DFT results

Within PBEsol, monoclinic Pt3ZrSi4 in Pm, no. 6 (-1.5% (001) biaxial strain) is found to have a volume per atom of 15.8 Å3/atom.
C15 Bi2Rb was studied in PBEsol, where its volume per atom equals 36.1 Å3/atom.